[r²SCAN] monoclinic WTlOI2Br2 (C2/m) (remark: doubtful: it includes the strain energy of another functional's geometry): energy of mixing from WTlOBr4 and WTlOI4 in the C2/m structure = 1.069 meV/atom
[HSE] monoclinic WTlOI3Br (Cm) (remark: doubtful: it includes the strain energy of another functional's geometry): energy of mixing from WTlOBr4 and WTlOI4 in the C2/m structure = 0.407 meV/atom
[HSE] WTlOIBr3 (Cm) (remark: doubtful: it includes the strain energy of another functional's geometry): energy of mixing from WTlOBr4 and WTlOI4 in the C2/m structure = -1.005 meV/atom